Computed values

Calculations on Ga-site Mn at the 90° As-core Shockley partial in gallium arsenide (space group F-43m, no. 216) (Burgers vector 1/6⟨112⟩, line along ⟨110⟩, glide plane (111), core structure: glide set, with the double-period reconstruction, one defect per 16.0 Å of line) with r²SCAN (remark: this method missed its lab check in Si; includes the potential of a charged line, which depends on the cell) yield a dislocation binding energy for a Fermi level 0.2 eV above the valence band maximum, positive if attractive of 0.72 eV and a dislocation binding energy for a Fermi level 0.82 eV above the valence band maximum, positive if attractive of 0.72 eV.
Calculations on positive (interstitial-type) Frank partial with an S interstitial in silicon (space group Fd-3m, no. 227) (Burgers vector 1/3⟨111⟩, line along ⟨110⟩, fault plane (111), core structure: 5/7 ring, with every atom fourfold, one defect per 15.4 Å of line) with HSE06 on r2SCAN geometries (remark: the same calculation in r2SCAN missed its lab check) yield a dislocation binding energy for a Fermi level 0.19 eV above the valence band maximum, positive if attractive of 2.22 eV and a dislocation binding energy for a Fermi level 0.8 eV above the valence band maximum, positive if attractive of 2.22 eV.
With dielectric-dependent r2SCAN hybrid on r2SCAN geometries, we obtain for nickel on the gallium sublattice at a threading edge dislocation with b = 1/3⟨11-20⟩ in gallium nitride (space group P63mc, no. 186) (Burgers vector 1/3⟨11-20⟩, line along [0001], glide plane (1-100), core structure: 5/7 ring, one defect per 10.4 Å of line) (remark: the same calculation in r2SCAN missed its lab check in Si) an E_bind to the dislocation, positive when bound, EF at 51% of Eg from the valence band maximum, q_core = +1 and q_bulk = 0 of 1.85 eV.
With RPBE on PBEsol geometries, we obtain for Si substituting for Ru at the basal ⟨a⟩ edge dislocation in ruthenium (space group P63/mmc, no. 194) (Burgers vector 1/3⟨11-20⟩, line along ⟨1-100⟩, glide plane (0001), one defect per 9.3 Å of line) (remark: the same calculation in r2SCAN missed its lab check in other metals) a binding energy to the dislocation (positive = attractive) of 1.20 eV.
With RPBE on PBEsol geometries, we obtain for Ti substituting for Mo at a ⟨100⟩ edge dislocation in molybdenum (space group Im-3m, no. 229) (Burgers vector ⟨100⟩, line along ⟨011⟩, glide plane (011), one defect per 8.9 Å of line) (remark: the same calculation in r2SCAN missed its lab check in other metals) a binding energy to the dislocation (positive = attractive) of 0.06 eV.
With PBEsol, we obtain for Hf solute substituting for Cu at the 60° dislocation with Burgers vector 1/2⟨110⟩ in copper (space group Fm-3m, no. 225) (Burgers vector 1/2⟨110⟩, line along ⟨110⟩, glide plane (111), one defect per 7.6 Å of line) (remark: the same calculation in r2SCAN missed its lab check) a binding energy to the dislocation (positive = attractive) of 0.50 eV.
With dielectric-dependent r2SCAN hybrid on r2SCAN geometries, we obtain for B_C at the Si-core 90° Shockley partial in the basal plane of silicon carbide (space group P63mc, no. 186) (4H polytype, Burgers vector 1/3⟨1-100⟩, line along ⟨11-20⟩, glide plane (0001), core structure: glide set, with the single-period reconstruction, one defect per 12.3 Å of line) (remark: the same calculation in r2SCAN missed its lab check in Si) a defect–dislocation binding energy for q = -1, positive for attraction of 0.97 eV.
With RPBE on PBEsol geometries, we obtain for Sb_W at the 1/2⟨111⟩ screw dislocation in tungsten (space group Im-3m, no. 229) (Burgers vector 1/2⟨111⟩, line along ⟨111⟩, one defect per 8.2 Å of line) (remark: the same calculation in r2SCAN missed its lab check) a binding energy to the dislocation (positive = attractive) of 0.97 eV.
With RPBE on PBEsol geometries, we obtain for Mo on Ir's site at the 1/2⟨110⟩ edge dislocation in Ir (space group Fm-3m) (Burgers vector 1/2⟨110⟩, line along ⟨112⟩, glide plane (111), one defect per 9.4 Å of line) (remark: the same calculation in r2SCAN missed its lab check in other metals) a binding energy to the dislocation (positive = attractive) of 0.36 eV.
Calculations on 1/2⟨110⟩ edge dislocation with an N interstitial in nickel (space group Fm-3m, no. 225) (Burgers vector 1/2⟨110⟩, line along ⟨112⟩, glide plane (111), one defect per 8.7 Å of line) with RPBE (remark: the same calculation in r2SCAN missed its lab check) yield a binding energy to the dislocation (positive = attractive) of 0.52 eV.
With PBEsol, we obtain for substitutional Co (Al site) at the 1/2⟨110⟩ dislocation of edge character in aluminum (space group Fm-3m, no. 225) (Burgers vector 1/2⟨110⟩, line along ⟨112⟩, glide plane (111), one defect per 9.8 Å of line) (remark: the same calculation in r2SCAN missed its lab check) a binding energy to the dislocation (positive = attractive) of 0.39 eV.
With PBEsol, we obtain for 1/2⟨110⟩ edge dislocation with an F interstitial in rhodium (space group Fm-3m, no. 225) (Burgers vector 1/2⟨110⟩, line along ⟨112⟩, glide plane (111), one defect per 9.3 Å of line) (remark: the same calculation in r2SCAN missed its lab check in other metals) a binding energy to the dislocation (positive = attractive) of 2.37 eV.